DFT results

DD-PBE0 on HSE06 geometries gives interstitial Rh in wurtzite GaN [P63mc] (charge 0, spin 1/2, about C1 symmetry, nucleus: Ga with 4 N at 1.91 to 1.95 Å, 4.16 Å from the atom with the most spin) a C_Q(⁶⁹Ga) of -4.15 MHz and a N↑ − N↓ in the atom's Voronoi cell of 0.009 electrons.
PBE0-D3(BJ)/SMD//B3LYP-D4 with no outer waters gives the aqueous conversion of [Mn(H2PO4)(OH)(H2O)4]⁺ (octahedral, quintet, ligand bound by 1 phosphoryl O, protonated at phosphoryl O ×2) to [Mn(HPO4)(H2O)4]⁺ (octahedral, quintet, ligand bound by 2 phosphoryl O, protonated at phosphoryl O) (balanced by liquid water; ligand, in any protonation state: phosphate) (remark: not checked against measurements) a Gibbs energy change under standard-state conditions at 25 °C of 6.7 kJ mol⁻¹.
PBEsol on HSE06 geometries gives Mg on Hf's site next to interstitial Li in monoclinic HfO2 [P21/c] (charge 0, spin 1/2, about C1 symmetry, nucleus: Hf with 7 O at 2.08 to 2.25 Å, 2.25 Å from the atom with the most spin) (remark: this charge is never the stable one; the isotropic part lacks core polarization) a ¹⁷⁷Hf isotropic hyperfine parameter a_iso of -10.7 MHz and a dipolar ¹⁷⁷Hf hyperfine coupling constant T (A∥ = a_iso + 2T) of -0.40 MHz.
DFT (r2SCAN) predicts that an O atom (neighbours Ga at 1.83 Å (which has 4 O), Zn at 1.88 Å (4 O), In at 2.26 Å (5 O); 3.76 Å from the defect) at an O vacancy holding two H (charge 0; as two H on metals; the missing O was bonded to 1 In and 3 Zn; nearest metals Zn at 1.8 Å, In at 1.9 Å, Zn at 2.0 Å, Zn at 3.2 Å and Zn at 3.2 Å) in low-density a-InGaZnO₄ (ρ = 4.75 g/cm³) (remark: not checked against measurements; a learned potential made the glass; includes a lasting rearrangement of the glass; with the core hole its sign may differ) has an initial-state O 1s core-level binding energy shift relative to the O average in the defect-free film of -0.92 eV and an O 1s BE shift (initial state only, same atom, defective minus pristine) of -0.99 eV.
PBE0-D3(BJ)//ωB97X-D3(BJ) gives Ru(cymene)(tmm) + CH₃ → Ru(cyclo[C(CH(CH₃)₂)CHCHC(CH₂)CHCH])(tmm) + CH₄ (gas-phase abstraction) (cymene: p-cymene, tmm: trimethylenemethane) (remark: the same calculation in ωB97M-V missed its lab check on activation energies) an enthalpy of activation at 298 K (doublet pathway, from separated reactants) of 31.7 kJ mol⁻¹.
RPBE//r²SCAN+rVV10 predicts that the reaction AlI2* + F* + HI(g) → AlI3* + HF(g) at a top Al atom (originally bonded to 5 F) on α-AlF₃, (112̄0) surface (surface unit cell of 1.39 nm²) (remark: not checked against measurements; a state may be metastable) has a ΔE of ligand uptake of 1.39 eV.
r²SCAN+rVV10 predicts that the band of the rock of BH3 bonded to Si (2 modes per cell) at the reacting site after the step B2H6(g) → BH3* + BH3(g) (at two neighbouring top atoms (bare Si and bare Si)) on otherwise H-covered Si(111) (1.2 nm² cell) (remark: the product may have lower forms) has a harmonic frequency ω of the band's lowest-frequency mode of 582 cm⁻¹ and an upper end of the band's harmonic frequency range of 601 cm⁻¹.
r²SCAN+rVV10//rev-vdW-DF2 predicts that the splitting of Si₃H₈* into SiH₃SiH₂* and SiH₃* on the silicon-terminated (111) face of CoSi₂ already carrying 9.0 adsorbed chlorine atoms per square nanometer (1.12 nm² surface supercell) (remark: the same calculation in rev-vdW-DF2 missed its lab check on clean surfaces' barriers; the surface itself rearranges; may include a further rebuilding of the surface; only an estimate, as no saddle converged; it binds differently on the clean surface) has a TS energy shift, covered minus clean surface, gas-referenced of 2.21 eV.
r²SCAN on HSE06 geometries predicts that a N–Si defect pair (N_O–Si_Y) in cubic Y₂O₃ (charge +3, spin 1/2, on the Y site with 6 O at a mean 2.28 Å, about C1 symmetry, nucleus: Y with 6 O at 2.17 to 2.66 Å, 3.48 Å from the atom with the most spin) (remark: the isotropic part lacks core polarization) has an isotropic HFCC of ⁸⁹Y of -5.17 MHz and an A_dip(⁸⁹Y) (A∥ = A_iso + 2A_dip) of -0.93 MHz.
hybrid DFT (HSE06) gives O_i near the a-Al₂O₃/a-In₃GaZn₂O₈ interface (interface 1, depth 2.3 Å (a-Al₂O₃), coordinated by 2 O at charge +2 and by 1 Al, 1 In, 1 Zn at charge -2) (remark: one site in one model; shallow levels aren't counted; the defect moves or rebonds away from this site; its depth differs with its charge) a stable charge state at the VBM of amorphous In₃GaZn₂O₈ of 2 e and a defect charge state with the Fermi level at the conduction band edge of amorphous In₃GaZn₂O₈ of -2 e.
HSE06-D3(BJ)//r²SCAN+rVV10 gives the reaction Ga(CF3COO)3* → Ga vacancy + Ga(CF3COO)3(g) at a top Ga atom (originally bonded to 5 F) on GaF3(01-12) at its fivefold site (2.01 nm² cell) (remark: not checked against measurements; a state may be metastable) a desorption energy of the volatile etch product of 3.83 eV.
r²SCAN+rVV10 gives the band of the Si-O stretch of O bonded to Hf and Si (mixed with the Hf-O stretch of O bonded to Hf and Si; one mode per cell) at the reacting site after the step O-Hf(OMe)3* + H2S → O-Hf(OMe)2(SH)* + MeOH (earlier: Hf(OMe)4 monomer binds at O-H and loses OMe as MeOH) on low-cristobalite SiO₂(101) (single-silanol coverage: 4.9 nm⁻²) (1.6 nm² supercell) (remark: the product may have lower forms) a mean internuclear distance r of the bonds taking part in the stretch of 1.601 Å, an axial component of the bond's Cartesian interatomic force constant of 27.3 eV/Å² and a relative weight of the specified vibration in the band of 56 %.
hybrid DFT (HSE06) predicts that an O vacancy in the near-interface region of SiO₂ on polar-face GaN (3.0 Å into the amorphous SiO2 from interface 1, the Ga face, (0001), of GaN against SiO2, total charge 0, reaction: among the atoms of Si-Si + HF, a step that breaks Ga-F, Si-Si and O-H and forms Ga-H, Si-F and Si-F) (remark: one path at one site in one model; a more direct path may be much lower; more than one step, with one saddle converged; not checked against measurements) has a barrier for the forward reaction of 1.40 eV and a reverse reaction barrier of 2.48 eV.
DFT (r2SCAN) gives a Ga atom (neighbours O at 1.80, 1.85 and 1.93 Å; nearest metal In at 2.99 Å; 1.68 Å from the defect) with the most spin in its sphere at an O vacancy with one H 2.3 Å away (charge 0; as H on metal; the missing O was bonded to 2 In and 1 Ga; the metals nearest to the vacant site are Ga at 1.7 Å, In at 1.8 Å, In at 2.5 Å, Ga at 2.9 Å and Zn at 3.1 Å) in amorphous In-Ga-Zn oxide (In:Ga:Zn = 2:3:1) (remark: not checked against measurements; a learned potential made the glass; this method's Ga and In couplings were 30 to 70% too small in two measured radicals; the isotropic part lacks core polarization; this form is never the stable one in HSE06) a Fermi contact term of the ⁶⁹Ga nucleus of 894 MHz, a ⁶⁹Ga principal hyperfine coupling (smallest in magnitude) of 850 MHz, a gallium-69 principal hyperfine parameter A of intermediate magnitude of 853 MHz and a largest-magnitude principal value of the ⁶⁹Ga hyperfine tensor of 980 MHz.
TASK on r²SCAN geometries gives P63mc ZnO containing 1.2×10²¹ cm⁻³ of Re_Zn substitutional defects (2.78% of Zn sites) (q = 0 dopants in a periodic supercell, undoped-host r2SCAN lattice parameters, 1 site symmetry, scalar-relativistic) (remark: not checked against measurements; another form is close in energy, and other methods may prefer it) a theoretical mean energy of the lowest majority-spin Re d gap level relative to the VBM of 0.27 eV, a theoretical bottom of the lowest majority-spin Re d level in the gap (above the valence band edge) of 0.26 eV, a theoretical top of the lowest majority-spin Re d level in the gap above the valence band edge of 0.29 eV, a filling of the lowest majority-spin Re d level in the gap of 100 % and a share on Re of the lowest majority-spin Re d level in the gap of 60 %.
PBEsol ΔSCF on r²SCAN+rVV10 geometries gives a surface Si atom (bonded to 4 Ni and Si, and to Al of the adsorbate; 0.1 Å above the adsorbate-free surface's top heavy atom) beside intact adsorbed AlHMe2 on clean NiSi(010) surface (indexed in Pnma with b as the shortest axis) (at a coverage of 0.89/nm²) (remark: its lab check passed, but had no case like this; the thin slab distorts; the surface is metastable, as it has a lower form; partly dissociated, with a bond stretched by over 18%; at best metastable, as a reacted form is lower) a Si 2p3/2 core-level binding energy (CLBE, Fermi-level reference, aligned to one measured peak) of 99.00 eV and a Si 2p3/2 core-level shift with respect to the substrate line of -0.77 eV.